Relaxed structures from a DFT study of Ni on Si's site at the Si core of the Frank partial of vacancy type in SiC (P63mc)

They can include metastable forms and reference structures, such as a clean host or a free molecule. Learned potentials proposed many of the starting structures, and made any amorphous part.

The defect in the dipole's cell (C360NiSi359, charge -1, net moment 1 μB), relaxed in r2SCAN:
720
Lattice="15.9459 -19.0004 0.0069 16.0182 19.0004 0.1043 0 0 12.3107" pbc="T T T"
C 15.933 -9.073 0.031
Si 19.47 -8.44 0.046
C 14.193 -6.485 0.048
C 19.475 -6.554 0.066
Si 15.978 -5.931 0.064
Si 21.23 -5.876 0.071
C 16.025 -4.06 0.097
C 21.238 -4.017 0.089
C 10.707 -3.705 0.065
Si 17.789 -3.441 0.101
Si 12.546 -3.335 0.098
Si 22.978 -3.35 0.077
C 17.866 -1.568 0.136
C 23.089 -1.496 0.087
Si 16.129 -0.937 0.148
Si 21.343 -0.937 0.144
C 8.988 2.865 0.118
C 19.515 3.413 0.134
Si 21.281 3.962 0.12
Si 16.037 4.056 0.141
C 10.689 5.605 0.113
Si 7.116 5.746 0.066
C 21.289 5.832 0.092
C 16.013 5.929 0.115
Si 12.458 6.377 0.114
Si 17.774 6.568 0.106
C 7.126 7.653 0.064
C 12.467 8.254 0.095
C 17.769 8.46 0.087
Si 10.659 8.685 0.086
Si 15.992 9.078 0.088
C 10.662 10.566 0.066
C 12.688 -1.51 0.178
Si 10.978 -0.869 0.229
C 16.129 0.928 0.177
C 21.386 0.906 0.221
Si 19.599 1.545 0.178
Si 14.393 1.55 0.197
C 14.297 3.41 0.155
Si 10.733 3.746 0.15
C 11.042 0.919 0.288
Si 9.221 1.024 0.396
Si 6.351 0.231 1.226
C 7.997 -3.316 1.407
Si 4.455 -2.306 1.423
C 4.492 -0.358 1.351
Si 0.792 0.319 1.442
C 25.355 0.4 1.404
C 16.783 -16.755 1.478
C 18.617 -14.201 1.523
C 13.238 -14.029 1.51
Si 15.033 -13.487 1.519
Si 20.404 -13.52 1.549
C 15.044 -11.566 1.546
C 9.728 -11.08 1.529
Si 13.289 -10.815 1.541
C 7.943 -8.382 1.503
Si 11.513 -8.142 1.541
C 6.164 -5.673 1.478
Si 7.968 -5.222 1.464
C 2.629 -2.903 1.453
Si 24.228 -1.111 1.535
Si 27.264 0.487 1.509
C 6.348 2.285 1.481
Si 2.66 2.875 1.474
C 20.401 -11.59 1.574
Si 18.606 -10.999 1.563
C 18.596 -9.099 1.58
C 13.266 -8.922 1.558
C 23.925 -8.748 1.6
Si 16.827 -8.458 1.576
Si 22.117 -8.31 1.595
C 16.84 -6.568 1.6
C 22.115 -6.445 1.607
C 11.517 -6.26 1.557
Si 18.606 -5.941 1.609
Si 13.337 -5.83 1.59
Si 23.867 -5.723 1.605
C 18.639 -4.068 1.634
C 13.394 -3.981 1.633
C 23.844 -3.913 1.607
Si 15.178 -3.418 1.641
Si 20.39 -3.41 1.634
Si 9.814 -3.009 1.607
Si 25.492 -2.978 1.594
C 29.121 -2.953 1.592
C 30.918 -0.31 1.568
C 27.383 2.534 1.581
Si 29.195 3.025 1.587
Si 8.036 3.307 1.631
Si 23.909 3.78 1.575
C 8.028 5.218 1.617
C 23.942 5.639 1.593
C 18.647 5.925 1.645
Si 25.757 6.027 1.62
Si 9.776 6.098 1.644
Si 20.424 6.497 1.63
C 9.797 7.981 1.627
Si 7.982 8.374 1.605
C 15.123 8.422 1.631
C 20.421 8.383 1.616
Si 23.994 8.728 1.612
Si 13.328 8.945 1.629
Si 18.658 9.073 1.621
C 13.318 10.843 1.61
C 18.643 10.972 1.607
Si 11.508 11.308 1.601
Si 22.201 11.416 1.603
Si 16.858 11.632 1.606
C 11.492 13.226 1.587
C 16.843 13.552 1.59
Si 13.222 14.091 1.592
Si 18.638 14.173 1.581
Si 14.977 16.752 1.573
C 15.272 -1.554 1.685
C 20.473 -1.548 1.674
Si 13.547 -0.915 1.714
Si 18.726 -0.941 1.678
C 13.568 0.927 1.745
C 18.729 0.925 1.708
Si 16.979 1.561 1.704
C 11.68 3.322 1.7
C 22.116 3.346 1.672
C 16.906 3.436 1.679
Si 13.411 3.99 1.688
Si 18.656 4.048 1.67
C 13.372 5.841 1.657
Si 15.126 6.537 1.65
C 9.948 -1.178 1.798
Si 11.828 1.507 1.801
Si 22.224 1.5 1.847
C 8.763 -0.068 2.044
C 7.281 -0.559 2.611
Si 24.512 1.263 2.836
Si 7.178 -2.509 2.902
Si 3.565 0.303 2.926
C 14.048 -16.692 3.022
Si 15.873 -16.101 3.024
Si 8.846 -7.846 3.042
C 8.831 -5.946 3.02
Si 5.311 -4.947 3.01
C 5.345 -3.003 2.972
C 1.725 -0.326 2.97
C 3.586 2.236 3.005
Si 5.401 2.907 3.029
C 15.915 -14.172 3.054
Si 17.711 -13.558 3.067
Si 12.385 -13.295 3.052
C 17.717 -11.638 3.095
C 12.384 -11.377 3.074
Si 15.942 -10.97 3.09
Si 21.263 -10.888 3.122
Si 10.637 -10.561 3.068
C 15.934 -9.073 3.109
C 21.25 -9.001 3.128
C 10.601 -8.67 3.075
Si 14.177 -8.363 3.103
Si 19.471 -8.438 3.125
Si 24.8 -8.044 3.143
C 14.193 -6.485 3.127
C 19.478 -6.55 3.145
C 24.802 -6.178 3.142
Si 15.979 -5.93 3.142
Si 21.234 -5.87 3.147
Si 10.659 -5.569 3.095
Si 26.522 -5.261 3.138
C 10.706 -3.705 3.143
Si 22.992 -3.322 3.135
C 26.492 -3.333 3.134
Si 28.172 -2.332 3.121
C 23.156 -1.426 3.112
C 28.095 -0.273 3.104
Si 29.975 0.348 3.104
C 24.717 3.085 3.102
Si 26.561 3.323 3.125
C 5.382 4.87 3.081
C 26.605 5.254 3.149
Si 7.116 5.745 3.143
Si 23.081 6.322 3.137
C 7.127 7.652 3.142
C 23.077 8.202 3.147
C 10.665 10.563 3.144
C 21.304 10.845 3.143
C 15.975 10.978 3.148
Si 14.175 11.553 3.147
Si 19.538 11.585 3.142
C 14.149 13.487 3.134
C 19.529 13.505 3.124
Si 15.929 14.186 3.128
C 15.909 16.112 3.113
Si 17.728 16.749 3.096
C 16.025 -4.059 3.175
C 21.249 -4.004 3.164
Si 17.789 -3.44 3.177
Si 12.545 -3.334 3.176
C 17.864 -1.566 3.21
Si 16.128 -0.936 3.223
Si 21.36 -0.919 3.21
C 16.133 0.93 3.244
C 8.988 2.865 3.196
C 14.297 3.41 3.229
C 19.501 3.418 3.214
Si 10.733 3.746 3.227
Si 21.262 3.981 3.201
Si 16.036 4.055 3.215
C 10.689 5.604 3.191
C 21.28 5.845 3.173
C 16.012 5.928 3.19
Si 12.458 6.375 3.192
Si 17.774 6.568 3.181
C 12.469 8.252 3.172
C 17.77 8.46 3.163
Si 10.661 8.683 3.163
Si 21.323 8.953 3.152
Si 15.993 9.077 3.165
C 12.687 -1.509 3.254
Si 10.977 -0.869 3.306
C 21.289 0.912 3.335
Si 19.554 1.547 3.268
Si 14.394 1.551 3.269
C 11.042 0.919 3.365
Si 9.221 1.025 3.473
Si 6.352 0.231 4.304
C 4.495 -0.358 4.429
Si 7.968 -5.222 4.541
C 7.997 -3.316 4.485
C 2.63 -2.904 4.531
Si 4.456 -2.306 4.501
Si 0.789 0.32 4.521
C 25.262 0.454 4.462
C 16.783 -16.755 4.559
C 18.617 -14.202 4.602
C 13.233 -14.037 4.588
Si 15.03 -13.491 4.597
Si 20.404 -13.521 4.627
C 15.041 -11.569 4.623
C 9.73 -11.096 4.601
Si 18.606 -10.999 4.64
Si 13.284 -10.822 4.618
C 13.264 -8.927 4.634
C 7.944 -8.384 4.579
Si 11.513 -8.142 4.619
C 11.518 -6.26 4.634
C 6.164 -5.674 4.556
Si 24.224 -1.106 4.626
C 30.9 -0.309 4.645
Si 27.195 0.524 4.602
C 6.348 2.285 4.559
Si 2.661 2.875 4.554
C 20.4 -11.591 4.652
C 18.596 -9.099 4.658
C 23.924 -8.753 4.679
Si 16.827 -8.458 4.654
Si 22.117 -8.31 4.672
C 16.84 -6.568 4.678
C 22.116 -6.443 4.684
Si 18.607 -5.94 4.686
Si 13.337 -5.829 4.667
Si 23.866 -5.716 4.678
C 18.64 -4.067 4.71
C 13.394 -3.98 4.71
C 23.841 -3.897 4.676
Si 15.177 -3.417 4.718
Si 20.392 -3.409 4.708
Si 9.815 -3.009 4.685
Si 25.495 -2.976 4.676
C 29.112 -2.938 4.666
C 20.482 -1.549 4.738
Si 18.725 -0.94 4.749
C 27.369 2.519 4.663
Si 29.189 3.021 4.669
Si 8.037 3.307 4.709
C 22.095 3.356 4.749
Si 23.886 3.789 4.653
Si 18.642 4.054 4.746
C 8.029 5.218 4.695
C 23.935 5.642 4.668
C 13.373 5.84 4.734
C 18.641 5.93 4.722
Si 25.757 6.001 4.688
Si 9.777 6.097 4.722
Si 15.128 6.536 4.728
Si 20.416 6.509 4.706
C 9.798 7.981 4.705
Si 7.982 8.371 4.683
C 15.124 8.421 4.708
C 20.417 8.391 4.693
Si 23.994 8.725 4.687
Si 13.33 8.942 4.707
Si 18.656 9.076 4.698
C 13.319 10.839 4.689
C 18.641 10.974 4.684
Si 11.511 11.301 4.682
Si 22.201 11.415 4.68
Si 16.858 11.632 4.684
C 11.496 13.215 4.672
C 16.843 13.552 4.668
Si 13.22 14.089 4.67
Si 18.638 14.172 4.659
Si 14.973 16.753 4.651
C 15.269 -1.553 4.759
Si 13.545 -0.914 4.79
C 13.568 0.928 4.819
C 18.689 0.925 4.791
Si 16.956 1.561 4.785
C 11.68 3.322 4.777
C 16.895 3.438 4.757
Si 13.412 3.99 4.765
C 9.949 -1.178 4.875
Si 11.828 1.508 4.877
Si 22.167 1.509 4.924
C 8.764 -0.068 5.122
C 7.282 -0.559 5.689
C 5.346 -3.004 6.05
Si 7.179 -2.509 5.979
C 1.723 -0.327 6.045
Si 3.563 0.303 6.003
Si 24.474 1.264 5.953
C 14.038 -16.694 6.102
Si 15.868 -16.103 6.105
C 15.911 -14.174 6.132
Si 17.709 -13.56 6.144
Si 12.379 -13.3 6.132
Si 10.636 -10.565 6.141
C 10.6 -8.672 6.149
Si 8.846 -7.847 6.119
C 8.831 -5.947 6.098
Si 5.311 -4.948 6.088
C 3.585 2.236 6.084
Si 5.401 2.906 6.107
C 17.715 -11.639 6.172
C 12.381 -11.382 6.152
Si 15.94 -10.972 6.167
Si 21.263 -10.888 6.199
C 15.933 -9.075 6.186
C 21.25 -9.001 6.206
Si 14.176 -8.365 6.179
Si 19.471 -8.439 6.202
Si 24.799 -8.044 6.218
C 19.477 -6.551 6.222
C 14.192 -6.486 6.203
C 24.801 -6.178 6.214
Si 15.978 -5.931 6.219
Si 21.233 -5.872 6.224
Si 10.659 -5.569 6.173
Si 26.52 -5.263 6.219
C 21.245 -4.007 6.24
C 10.707 -3.705 6.22
Si 22.986 -3.324 6.212
C 26.486 -3.336 6.215
Si 28.158 -2.33 6.204
C 23.14 -1.425 6.188
C 28.04 -0.273 6.171
Si 29.953 0.348 6.187
C 24.696 3.087 6.179
Si 26.545 3.314 6.211
C 5.382 4.87 6.159
C 26.598 5.247 6.225
Si 7.116 5.745 6.222
C 21.272 5.859 6.246
Si 23.073 6.334 6.212
C 7.127 7.652 6.22
C 23.075 8.209 6.222
C 17.77 8.462 6.242
Si 10.661 8.683 6.242
Si 21.321 8.956 6.23
Si 15.992 9.078 6.244
C 10.665 10.563 6.224
C 21.303 10.846 6.221
C 15.975 10.979 6.226
Si 14.174 11.554 6.224
Si 19.537 11.585 6.22
C 14.148 13.489 6.21
C 19.529 13.505 6.201
Si 15.928 14.187 6.204
C 15.906 16.113 6.188
Si 17.727 16.749 6.173
C 16.023 -4.06 6.251
Si 17.786 -3.441 6.253
Si 12.546 -3.334 6.253
C 17.857 -1.567 6.281
C 12.689 -1.508 6.333
Si 16.123 -0.935 6.298
Si 21.343 -0.922 6.282
C 16.118 0.931 6.326
Si 14.386 1.551 6.349
Si 19.518 1.551 6.339
C 8.989 2.865 6.274
C 14.294 3.411 6.309
C 19.485 3.422 6.288
Si 10.734 3.746 6.305
Si 21.239 4.001 6.272
Si 16.033 4.057 6.295
C 10.689 5.604 6.269
C 16.012 5.929 6.27
Si 12.459 6.375 6.27
Si 17.773 6.57 6.261
C 12.469 8.252 6.25
Si 10.979 -0.868 6.385
C 11.044 0.92 6.443
C 21.242 0.91 6.4
Si 9.223 1.025 6.551
Si 6.352 0.23 7.381
C 4.493 -0.358 7.507
C 16.779 -16.756 7.636
C 6.164 -5.674 7.634
Si 7.968 -5.223 7.619
C 7.997 -3.316 7.563
C 2.629 -2.904 7.608
Si 4.455 -2.306 7.578
Si 0.78 0.318 7.595
C 25.232 0.445 7.598
C 6.348 2.285 7.636
Si 2.657 2.874 7.631
C 18.616 -14.203 7.679
C 13.228 -14.038 7.667
Si 15.026 -13.493 7.676
Si 20.403 -13.521 7.705
C 15.039 -11.57 7.701
C 20.4 -11.59 7.73
C 9.728 -11.087 7.675
Si 18.605 -11 7.718
Si 13.283 -10.822 7.695
C 18.595 -9.1 7.735
C 13.264 -8.927 7.71
Si 16.827 -8.459 7.731
C 7.943 -8.384 7.658
Si 22.117 -8.31 7.749
Si 11.513 -8.143 7.695
C 11.517 -6.261 7.711
Si 13.336 -5.83 7.744
C 23.839 -3.91 7.745
C 29.111 -2.944 7.738
Si 24.193 -1.12 7.717
C 30.897 -0.309 7.718
Si 27.185 0.51 7.748
C 27.357 2.516 7.745
Si 23.865 3.819 7.718
C 23.927 5.662 7.739
C 16.843 13.552 7.745
Si 13.218 14.096 7.746
Si 18.638 14.173 7.737
Si 14.968 16.755 7.725
C 23.924 -8.749 7.758
C 16.838 -6.57 7.755
C 22.114 -6.445 7.761
Si 18.604 -5.943 7.763
Si 23.866 -5.722 7.751
C 18.633 -4.071 7.786
C 13.394 -3.98 7.788
Si 15.178 -3.417 7.796
Si 20.382 -3.416 7.781
Si 9.815 -3.009 7.763
Si 25.486 -2.974 7.755
C 15.273 -1.553 7.84
C 20.451 -1.558 7.799
Si 18.707 -0.94 7.821
Si 29.178 3.017 7.753
Si 8.037 3.307 7.787
C 16.894 3.439 7.838
C 22.071 3.384 7.806
Si 13.411 3.99 7.845
Si 18.642 4.055 7.829
C 8.029 5.217 7.773
C 13.373 5.841 7.814
C 18.643 5.93 7.804
Si 25.751 6.015 7.761
Si 9.777 6.098 7.8
Si 15.127 6.536 7.807
Si 20.418 6.506 7.791
C 9.798 7.981 7.783
Si 7.982 8.374 7.761
C 15.123 8.422 7.787
C 20.419 8.389 7.775
Si 23.993 8.725 7.765
Si 13.329 8.944 7.785
Si 18.657 9.075 7.778
C 13.317 10.843 7.766
C 18.642 10.974 7.762
Si 11.508 11.308 7.764
Si 22.201 11.415 7.758
Si 16.858 11.632 7.762
C 11.491 13.226 7.756
Si 13.547 -0.914 7.87
C 13.569 0.928 7.902
C 18.673 0.926 7.87
Si 22.105 1.536 7.944
Si 16.946 1.562 7.865
C 11.68 3.322 7.856
C 9.949 -1.178 7.953
Si 11.828 1.507 7.957
C 8.764 -0.068 8.2
C 7.282 -0.559 8.766
Si 24.291 1.344 8.936
C 5.345 -3.003 9.127
Si 7.178 -2.509 9.057
C 1.72 -0.327 9.121
Si 3.561 0.303 9.079
C 14.03 -16.699 9.179
Si 15.858 -16.107 9.182
C 15.91 -14.175 9.21
Si 17.707 -13.561 9.221
Si 12.376 -13.294 9.21
C 17.715 -11.64 9.249
C 12.383 -11.375 9.231
Si 15.94 -10.971 9.244
Si 10.636 -10.563 9.218
C 10.599 -8.671 9.227
Si 8.846 -7.847 9.197
C 8.831 -5.947 9.175
Si 10.659 -5.569 9.25
Si 5.311 -4.947 9.166
C 23.062 -1.495 9.223
C 28.092 -0.317 9.236
C 3.585 2.235 9.16
Si 5.4 2.906 9.184
C 24.688 3.119 9.223
C 5.382 4.87 9.236
Si 17.725 16.749 9.249
Si 21.263 -10.887 9.278
C 15.933 -9.074 9.263
C 21.251 -8.998 9.285
Si 14.176 -8.363 9.255
Si 19.469 -8.441 9.28
Si 24.798 -8.036 9.299
C 19.473 -6.555 9.3
C 14.192 -6.485 9.28
C 24.798 -6.165 9.296
Si 15.978 -5.931 9.297
Si 21.227 -5.877 9.302
Si 26.515 -5.238 9.302
C 16.024 -4.06 9.33
C 21.232 -4.019 9.315
C 10.707 -3.705 9.298
Si 17.788 -3.441 9.333
Si 12.546 -3.334 9.331
Si 22.967 -3.349 9.274
C 26.478 -3.299 9.299
Si 28.168 -2.288 9.277
Si 21.305 -0.936 9.333
Si 29.919 0.333 9.268
Si 26.529 3.348 9.271
C 26.591 5.275 9.293
C 10.689 5.605 9.347
Si 7.116 5.745 9.299
C 21.28 5.846 9.335
C 16.012 5.929 9.35
Si 23.08 6.325 9.301
Si 12.458 6.376 9.348
Si 17.774 6.569 9.341
C 7.126 7.653 9.298
C 23.078 8.203 9.305
C 12.468 8.254 9.328
C 17.77 8.461 9.321
Si 10.659 8.685 9.32
Si 21.323 8.954 9.311
Si 15.992 9.078 9.322
C 10.662 10.566 9.301
C 21.304 10.845 9.3
C 15.974 10.979 9.304
Si 14.174 11.557 9.302
Si 19.538 11.585 9.298
C 14.148 13.492 9.286
C 19.529 13.505 9.279
Si 15.928 14.188 9.281
C 15.906 16.113 9.264
C 17.863 -1.567 9.366
C 12.689 -1.509 9.411
Si 16.127 -0.935 9.381
C 16.126 0.93 9.413
C 21.228 0.901 9.446
Si 19.516 1.547 9.412
Si 14.39 1.551 9.432
C 8.989 2.865 9.352
C 14.296 3.41 9.389
C 19.495 3.419 9.371
Si 10.734 3.746 9.384
Si 21.258 3.984 9.359
Si 16.035 4.056 9.376
Si 10.979 -0.869 9.463
C 11.043 0.919 9.522
Si 9.222 1.024 9.629
Si 6.351 0.231 10.458
C 7.997 -3.316 10.64
C 4.492 -0.358 10.583
C 16.78 -16.757 10.711
C 13.233 -14.024 10.745
C 7.943 -8.383 10.736
C 6.164 -5.674 10.712
Si 7.968 -5.222 10.696
C 2.629 -2.904 10.685
Si 4.454 -2.306 10.655
Si 0.781 0.317 10.67
C 23.984 0.752 10.705
C 6.348 2.285 10.714
Si 2.657 2.874 10.708
C 18.616 -14.202 10.756
Si 15.028 -13.488 10.752
Si 20.403 -13.521 10.782
C 15.043 -11.566 10.778
C 20.4 -11.59 10.807
C 9.728 -11.085 10.755
Si 18.605 -11.001 10.795
Si 13.288 -10.815 10.771
C 18.594 -9.101 10.813
C 13.265 -8.922 10.787
C 23.924 -8.748 10.834
Si 16.826 -8.459 10.809
Si 22.12 -8.302 10.827
Si 11.513 -8.143 10.773
C 16.839 -6.569 10.833
C 22.121 -6.431 10.839
C 11.517 -6.26 10.789
Si 18.604 -5.942 10.841
Si 13.337 -5.83 10.822
Si 23.874 -5.687 10.832
C 23.85 -3.854 10.829
Si 9.815 -3.009 10.84
Si 25.488 -2.86 10.827
C 29.116 -2.94 10.816
Si 23.953 -1.072 10.795
C 30.904 -0.314 10.792
C 27.32 2.685 10.827
Si 29.165 3.018 10.821
Si 23.91 3.775 10.818
C 23.938 5.634 10.832
Si 25.756 6.019 10.844
Si 7.981 8.375 10.838
Si 23.994 8.727 10.845
C 13.318 10.844 10.843
C 18.642 10.973 10.84
Si 11.509 11.31 10.837
Si 22.201 11.416 10.836
Si 16.858 11.633 10.839
C 11.494 13.225 10.826
C 16.842 13.553 10.822
Si 13.219 14.101 10.822
Si 18.637 14.173 10.814
Si 14.97 16.753 10.802
C 18.637 -4.069 10.866
C 13.394 -3.981 10.866
Si 15.178 -3.418 10.875
Si 20.389 -3.416 10.865
C 15.273 -1.554 10.919
C 20.474 -1.552 10.898
Si 13.547 -0.915 10.948
Si 18.722 -0.943 10.91
Ni 27.232 0.672 10.882
Si 22.193 1.451 10.944
Si 8.036 3.307 10.864
C 11.68 3.322 10.934
C 22.128 3.311 10.887
C 16.902 3.437 10.917
Si 13.412 3.991 10.923
Si 18.651 4.051 10.908
C 8.028 5.218 10.85
C 13.372 5.841 10.891
C 18.646 5.927 10.883
Si 9.776 6.098 10.877
Si 15.127 6.537 10.885
Si 20.422 6.502 10.871
C 9.797 7.982 10.86
C 15.123 8.422 10.864
C 20.42 8.386 10.853
Si 13.328 8.945 10.863
Si 18.657 9.075 10.856
C 9.949 -1.178 11.031
C 13.568 0.927 10.981
C 18.706 0.923 10.961
Si 11.829 1.507 11.035
Si 16.966 1.56 10.952
C 8.763 -0.068 11.277
C 7.281 -0.559 11.843
Si 25.167 1.281 12.043
Si 7.178 -2.509 12.134
C 14.035 -16.7 12.25
Si 5.311 -4.947 12.243
C 5.345 -3.003 12.204
C 1.722 -0.327 12.199
Si 3.562 0.303 12.157
C 3.585 2.236 12.237
Si 15.863 -16.105 12.254
C 15.912 -14.173 12.286
Si 17.709 -13.56 12.299
Si 12.393 -13.274 12.288
C 17.716 -11.639 12.328
C 12.391 -11.363 12.308
Si 15.942 -10.969 12.322
Si 10.637 -10.562 12.299
C 10.6 -8.67 12.306
Si 14.176 -8.363 12.334
Si 8.846 -7.846 12.275
C 8.831 -5.946 12.253
Si 10.659 -5.569 12.328
Si 29.957 0.326 12.332
Si 5.401 2.907 12.261
C 24.747 3.08 12.348
C 5.382 4.87 12.313
C 15.908 16.112 12.343
Si 17.726 16.75 12.327
Si 21.263 -10.886 12.353
C 21.251 -8.998 12.36
Si 24.798 -8.035 12.371
C 24.799 -6.164 12.369
Si 26.516 -5.239 12.363
C 26.483 -3.301 12.355
Si 28.183 -2.31 12.361
C 28.15 -0.352 12.393
Si 26.579 3.425 12.373
C 26.608 5.319 12.4
Si 23.085 6.322 12.376
C 23.079 8.202 12.382
Si 21.325 8.953 12.387
C 21.304 10.845 12.377
C 15.975 10.979 12.382
Si 14.174 11.556 12.378
Si 19.538 11.585 12.375
C 14.149 13.492 12.364
C 19.528 13.505 12.357
Si 15.928 14.188 12.359
